| Compound | Space group | Functional | Result |
|---|---|---|---|
| GdLiO₂ | Pnma | HSE | computed Eg 5.96 eV |
| MgO₂Ti | Cm | r2SCANh | net spin moment 0.00 μB/atom |
| Dion–Jacobson CsLaO₇Ta₂ | - | r2SCAN+rVV10 | compression modulus 91 GPa |
| AuCl₈FeLi₄ | Cmmm | r2SCAN+U | net spin moment 0.00 μB/atom |
| CdO₆TeTi | P6₃22 | r²SCAN | net spin moment 0.00 μB/atom |
| Rb2Sn2O3 | Pmmn | GGA-PBE | theoretical density 4.40 g cm⁻³; energy above the lowest-energy combination of other phases -67 meV per atom; E_coh 3.88 eV atom⁻¹ |
| YScF6 | Fm-3m | r2SCAN+U | theoretical density 2.79 g cm⁻³; energy above the lowest-energy combination of other phases 53 meV per atom |
| Ba₄CdIr₅ | Pmmm | r²SCAN | maximum local magnetic moment 0.41 μB; μ0M 0.03 T; abs((N_↑ − N_↓)/(N_↑ + N_↓)) at EF 22 % |